DFT results

Within PBEsol, Mg2Ge2AsP3 in C2 (remark: doubtful) is found to have an average high-frequency dielectric constant of 10.24 and an isotropically averaged refractive index n(λ → ∞) of 3.201.
Within PBEsol, K2HfCl2I4 in C2/m (+2.4% uniaxial strain along [001]) is found to have an average high-frequency dielectric constant of 3.953 and an isotropically averaged refractive index n(λ → ∞) of 1.988.
Within PBEsol, wurtz-stannite Cu$_2$CdSiS$_4$ (pressure: 5 GPa) (remark: doubtful) is found to have an average high-frequency dielectric constant of 7.823 and an isotropically averaged refractive index n(λ → ∞) of 2.797.
Cs$_6$OTe$_2$ in P$\bar{3}$m1 was studied in AK13, where its average high-frequency dielectric constant equals 3.460, its isotropically averaged refractive index n(λ → ∞) equals 1.860 and its signed birefringence (n$_ε$ − n$_ω$) equals -0.017.
Within EV93, BeAu$_2$SiS$_4$ in I$\bar{4}$ is found to have an average high-frequency dielectric constant of 7.633 and an isotropically averaged refractive index n(λ → ∞) of 2.763.
Within r²SCAN, Cs$_2$GeCl$_2$I$_2$ in I4/mmm (using the Cs$_2$SnCl$_2$I$_2$ cell parameters) (remark: doubtful: two programs disagree under PBEsol) is found to have an average high-frequency dielectric constant of 3.756 and an isotropically averaged refractive index n(λ → ∞) of 1.938.
CsAlSeS in Ama2 was studied in r²SCAN, where its average high-frequency dielectric constant equals 3.176 and its isotropically averaged refractive index n(λ → ∞) equals 1.782.
Ruddlesden-Popper barium orthostannate (under uniaxial strain of +2% in the [110] direction, other dimensions fixed) was studied in AM05, where its average high-frequency dielectric constant equals 4.272 and its isotropically averaged refractive index n(λ → ∞) equals 2.067.